First-principles data

| Compound | Case | Method | Remark | ΔE<sub>rxn</sub> (electronic) [eV] | Reaction free energy at 200 °C with each gas at 1 bar [eV] | Reaction free energy at 300 °C with each gas at 1 bar [eV] | Reaction free energy at 400 °C with each gas at 1 bar [eV] |
|---|---|---|---|---|---|---|---|
| reaction Ru(CH2CHCH2)2(cod)(g) + 3 CH3CH2OH(g) → Ru(s) + 14/3 CH3CHCH2(g) + 3 CH3CHO(g) | cod: 1,5-cyclooctadiene | r2SCAN+rVV10//rev-vdW-DF2 | this method missed its lab check, putting depositions too far uphill | 1.63 | -2.60 | -3.38 | -4.16 |
| reaction 2 Al(CH3)3(g) + MoO2F2(g) → Mo(s) + 2 AlF(g) + 2 CO(g) + 3 H2(g) + 4 CH3(g) | - | optB88-vdW//rev-vdW-DF2 | this method missed its lab check, putting depositions too far uphill | 11.74 | 5.82 | 4.79 | 3.77 |